{"formula": "As₄O₂SeS₃", "sg": "P1", "xc": "r²SCAN+D4", "remark": "doubtful: it includes the strain energy of another functional's geometry", "alloy formation enthalpy from the P1 parent compounds As₂OS₂ and As₂OSe₂ [meV per atom]": 5.098}